DFT results

Calculations on V_O near the HfO$_{2}$/Si(001) interface (6.5 Å into the amorphous HfO2 from interface 1, the upper (001) face of Si against HfO2, total charge +2, reaction: H in the O vacancy + H on a nearby anion → the vacancy + H2) with HSE06 (remark: one path at one site in one model; the end was held apart, and is no minimum; the H2 is bound to the site; a doubtful saddle; no saddle lies above both ends; not checked against measurements) yield an E$_{TS}$ − E$_{FS}$ of 0.00 eV.
With rev-vdW-DF2//r2SCAN+rVV10, we obtain for the reaction O-H* + SiMe3(NHSiMe3) + MeNH2 → O-SiMe3* + SiMe3(NH2) + MeNH2 (first ligand exchange) on α-cristobalite SiO$_{2}$(101) at a hydroxyl coverage of 4.9 nm⁻² (one OH per silanol Si) (A$_{cell}$ = 1.63 nm²) (remark: r2SCAN+rVV10 missed its lab check on barriers; a higher saddle may lie on the way; a lower path may exist; the saddle covers only a later part of the step; the saddle covers only part of the step) an E$_{a}$,rev from an intermediate of 0.06 eV.